DFT results

HSE06 + one-dimensional multiphonon theory gives the (Si$_{\mathrm{Ga}}$ + V$_{\mathrm{N}}$) complex in alpha-gallium nitride (total magnetic moment 1 μB for q = +3 and 0 μB for q = +2, metastable configuration at q = +3) (remark: one charge is never the lowest (negative U); the pair isn't bound at some charges; the repulsion is overstated; depends on where the coupling is taken; such values missed their lab check badly, and real capture can be far faster) a hole capture cross section by direct multiphonon emission at 300 K for the defect in charge state +2 of 5.3e-24 cm², a hole capture cross section by direct multiphonon emission at 450 K for the defect in charge state +2 of 1.3e-22 cm², a hole capture coefficient C$_{p}$ at 300 K by direct multiphonon capture, initial charge state +2 of 5.3e-17 cm³/s and an E$_{a}$(σ$_{p}$) near 300 K, q = +2 before capture of 0.23 eV. DD-r2SCAN + one-dimensional multiphonon theory with HSE06 coupling predicts that the point defect Re$_{\mathrm{Si}}$ in 4H-silicon carbide (hexagonal Si site, spin moment 1 μB in charge state 0 and 0 μB in charge state -1) (remark: such values missed their lab check badly, and real capture can be far faster) has an electron capture cross-section σ$_{n}$ at 300 K via direct multiphonon emission, defect charge q = 0 before capture of 8e-18 cm². DD-r2SCAN + one-dimensional multiphonon theory with HSE06 coupling gives the (F$_{\mathrm{O}}$ + V$_{\mathrm{O}}$) complex in baddeleyite-type hafnia (at O sites with 4 Hf neighbors (average 2.20 Å) and 3 Hf neighbors (average 2.08 Å), spin moment 1 μB in the +2 charge state and 0 μB in the +1 charge state, with the +2 charge state in a metastable structure) (remark: the pair isn't bound at some charges; other routes probably dominate; such values missed their lab check badly, and real capture can be far faster) an electron capture cross-section σ$_{n}$ at 300 K via direct multiphonon emission, defect charge q = +2 before capture of 3.3e-20 cm². HSE06 + one-dimensional multiphonon theory predicts that the point defect P$_{\mathrm{N}}$ in beta-silicon nitride [P6$_{3}$/m, No. 176] (N sublattice position coordinated by 3 Si atoms, mean separation 1.74 Å, total spin magnetization 1 μB (charge state -1), 0 μB (charge state -2), metastable state of the -2 defect) (remark: one charge is never the lowest (negative U); such values missed their lab check badly, and real capture can be far faster) has an electron capture cross-section σ$_{n}$ at 300 K via direct multiphonon emission, defect charge q = -1 before capture of 1.8e-19 cm², an electron capture cross-section σ$_{n}$ at 150 K via direct multiphonon emission, defect charge q = -1 before capture of 3.9e-21 cm², an electron capture cross-section σ$_{n}$ at 450 K via direct multiphonon emission, defect charge q = -1 before capture of 1.3e-18 cm², a direct multiphonon rate coefficient for electron capture at T = 300 K into the defect with initial charge q = -1 of 2.5e-12 cm³/s and an apparent activation energy for thermally activated electron capture, from σ$_{n}$(T) near 300 K, capture at charge -1 of 0.14 eV. r2SCAN + one-dimensional multiphonon theory with HSE06 coupling predicts that Au on Si's site next to interstitial H in diamond cubic Si [Fd-3m] (net spin 1 μB at charge +1 and 2 μB at charge 0) (remark: the spin is unsure; the carrier changes its orbital on the way; from an extrapolated curve; such values missed their lab check badly, and real capture can be far faster) has a hole capture cross section by direct multiphonon emission at 300 K for the defect in charge state 0 of 2.6e-14 cm².